formula  space group  method  result
CsRb2TcBr8  P2/m  r2SCAN+rVV10  Tc 4d contribution to N(EF) in states per eV per Tc atom 0.00; Br 4p contribution to N(EF) in states per eV per Br atom 0.002
orthorhombic SnIn₂SiP₄  Fmm2, #42  r²SCAN  resistivity × MFP, worst axis 265 ×10⁻¹⁶ Ω m²
C4H4Mn3O10P2  P-1  r2SCAN+U+rVV10  TCW -17 K
monoclinic Al₄Ga₂Ca₃  C2/m, #12  r²SCAN  resistivity × MFP, worst axis 44.3 ×10⁻¹⁶ Ω m²